{"formula": "low-density amorphous InGaZnO4 (4.75 g/cm³)", "case": "O atom (bonded to 1 In and 2 Ga at 1.83 to 2.04 Å), non-defective cell, melt-quench realization 6", "xc": "HSE06 on r2SCAN geometries", "remark": "such values missed their lab check; a learned potential made the glass", "¹⁷O QCC (C_Q) [MHz]": 5.79}
{"formula": "monoclinic (P21/c) Hf0.5Zr0.5O2 with Ca on 6.25% of the cation sites and compensating vacancies on 3.12% of the O sites", "case": "stress-free, one quasi-random Hf15Zr15Ca2O62 cell", "xc": "HSE06 on r2SCAN+rVV10 geometries", "remark": "not checked against measurements", "relative energy (polar Pca2_1 phase = 0) [meV per formula unit]": -53.0}
{"formula": "orthorhombic CaSi (calcium silicide)", "sg": "Cmcm", "case": "Ca-rich by 0.2 at.%", "xc": "RPBE + dilute-defect thermodynamics", "remark": "the same calculation in r2SCAN missed its lab check on diffusion in compounds", "c-axis effective activation energy for diffusion mediated by Ca vacancies at 300 °C, E_f + Em [eV]": 3.57, "c-axis effective activation energy for diffusion mediated by Si vacancies at 300 °C, E_f + Em [eV]": 0.60, "Ea = E_f + Em for diffusion along [001] mediated by Ca antisite-vacancy pairs at 300 °C, effective value [eV]": 1.28, "effective activation energy for divacancy-mediated diffusion along the c axis at 300 °C (formation + migration) [eV]": 3.07, "apparent activation energy for diffusion parallel to c by the Ca interstitial mechanism at 300 °C, formation and migration energies combined [eV]": 3.59}
{"formula": "adsorbed P atom on the Cu(111) surface", "case": "lowest-energy site at a coverage of 2.0 P/nm²", "xc": "rev-vdW-DF2", "smallest of the three phosphorus vibration frequencies in the rigid-lattice approximation [cm^-1]": 173, "frequency ν of the second stiffest of the three localized P modes with the host held fixed [cm^-1]": 175, "wavenumber ν̃ of the highest of three localised phosphorus vibrations in a static lattice [cm^-1]": 320}
{"formula": "a-In-Ga-Zn-O (In:Ga:Zn = 10:1:1) containing an H_i defect", "case": "sample #3, 177 atoms", "xc": "DD-PBE0 + transition-state theory with r2SCAN prefactors", "remark": "a learned potential made the glass; the activation energy is too high, to judge by measurements", "activation energy of the defect's diffusivity at charge +1, 100 to 400 °C [eV]": 1.25, "log10 of the frequency factor D0 for diffusion in cm²/s, charge +1, 100–400 °C": -1.1}
{"formula": "bare Co(0001)", "case": "reaction C4H9S* → C4H9* + S* at a full inhibitor layer of butanethiol (bound by BuSH → C4H9S* + ½ H2; 6.1 per nm²), 1.47 nm² cell", "xc": "transition-state theory on r2SCAN+rVV10", "remark": "this method missed its lab check on layers' densities and losses; other bonds change too", "Arrhenius activation energy of the forward reaction at 250 °C [eV]": 0.94, "log10 of the forward-reaction A-factor (in 1/s) at 250 °C": 13.2, "log10 of the forward reaction rate constant in s⁻¹, T = 250 °C": 4.1, "log10 of the forward turnover frequency in s⁻¹ at 250 °C, neglecting the reverse reaction": 4.1}
{"formula": "BN", "sg": "F-43m", "case": "interstitial Al, charge +3", "xc": "GGA-PBEsol", "on-site spring constant k_min of aluminum in the most compliant direction [eV/Å²]": 34.9, "on-site force constant of Al along the intermediate principal axis [eV/Å²]": 34.9, "Al self-force constant along the stiffest principal axis [eV/Å²]": 41.3}
{"formula": "sinoite (Si2N2O)", "case": "C dopant on a N site, charge -1, atom: N with 3 Si at 1.70 to 1.75 Å, 2.8 Å from the defect", "xc": "r2SCAN ΔSCF", "remark": "such values missed their lab check", "N 1s core-level shift (CLS) referenced to the ideal bulk crystal [eV]": -0.94, "initial-state contribution to the N 1s core-level shift relative to the perfect crystal [eV]": -0.90, "core-hole screening component of the nitrogen 1s XPS chemical shift vs. the defect-free crystal [eV]": -0.04}
{"formula": "monoclinic Ca-Pd-Ga compound Ca2Pd2Ga", "sg": "C2/c", "case": "r2SCAN-optimized geometry with lattice parameters b < c < a", "xc": "PBEsol + Boltzmann transport with a constant mean free path", "remark": "not checked against measurements", "Δρ⊥/ρ0 (orbital, averaged over three axes, Bλ = 100 T·nm) [%]": 3.1, "Δρ⊥/ρ0 (orbital, averaged over three axes, Bλ = 1000 T·nm) [%]": 59, "orbital Δρ∥/ρ0 averaged over three axes at Bℓ = 100 T·nm [%]": 1.5, "orbital Δρ∥/ρ0 averaged over three axes at Bℓ = 1000 T·nm [%]": 27}
{"formula": "amorphous SiO2 film surface with an areal OH density of 4.1/nm²", "case": "reaction WF6 → WF5* + F* at a full inhibitor layer of bis(dimethylamino)dimethylsilane (bound by SiMe2(NMe2)2 + H* → SiC4H12N* + C2H7N; 2.1 per nm²), less one molecule per cell,, 1.45 nm² slab cell, gas phase at 10 Pa", "xc": "transition-state theory on r2SCAN+rVV10", "remark": "not checked against measurements; a product has no bond to the surface, and might desorb; one patch of a glass that a learned potential made; the reference layer relaxed to a lower form; the slab has a lower form; with estimated vibrations", "log10 of net reaction events per site per second at 250 °C, disregarding competing reactions": -13.2, "log10 of net reaction events per site per second at 400 °C, disregarding competing reactions": -10.5, "log10 of net reaction events per site per second at 550 °C, disregarding competing reactions": -9.1}
{"formula": "cyclo[C(CHC)CHCHCHCHCH](ads) + O(ads) → cyclo[C(CHC)CHCCHCHCH](ads) + OH(ads) on Ru(0001)", "xc": "harmonic transition-state theory on optB88-vdW//rev-vdW-DF2", "remark": "the same calculation in rev-vdW-DF2 missed its lab check on barriers", "200 °C forward rate constant per site at unit coverages, log10(k/s⁻¹)": -5.2, "300 °C forward rate constant per site at unit coverages, log10(k/s⁻¹)": -2.0, "400 °C forward rate constant per site at unit coverages, log10(k/s⁻¹)": 0.3, "log10 of the reverse rate constant in s⁻¹ at 300 °C, per site at unit coverages": 6.7}
{"formula": "wurtzite GaN with Ca on 8.33% of the cation sites and Zr on 8.33% of the cation sites", "case": "stress-free, one quasi-random Ga40Ca4Zr4N48 cell, single domain", "xc": "LDA", "remark": "the same calculation in r2SCAN+rVV10 missed its lab check", "piezoelectric tensor component d33 [pm/V]": 6.1, "piezoelectric tensor component d31 [pm/V]": -2.8, "piezoelectric tensor component d15 [pm/V]": -4.5, "effective thin-film piezoelectric constant d33,f, clamped in plane, along c [pm/V]": 4.03}
{"formula": "one O2 molecule on freestanding O-doped porous graphene (pore of one missing six-atom ring, 6 substitutional O atoms at the rim)", "case": "in its well within the opening", "xc": "HSE06-D3(BJ) on r2SCAN+rVV10 geometries", "total m_spin [Bohr magnetons]": 2}
{"formula": "gas-phase dissociative electron attachment e⁻ + C2F5CH=CH2 → CH2CHCF2 + CF3⁻", "case": "parent molecule: 3,3,4,4,4-pentafluoro-1-butene", "xc": "r2SCAN-D4//ωB97X-D3(BJ)", "remark": "not checked against measurements", "0 K thermochemical threshold energy [eV]": 1.59}
{"formula": "gas-phase ion-pair formation e⁻ + NbEtCl4 → NbCl4⁻ + C2H5⁺ + e⁻", "xc": "PBE0-D3(BJ)//ωB97X-D3(BJ)", "remark": "not checked against measurements", "0 K thermochemical threshold energy [eV]": 7.12}
{"formula": "hexagonal Be(11-20) surface", "sg": "P6_3/mmc", "case": "slab with a stepped cut, 15.8 Å thick, in-plane periodicity 3.57 Å by 7.84 Å", "lab value": "Be (hcp, P63/mmc): work function 4.98 eV", "xc": "r²SCAN", "work function [eV]": 4.18}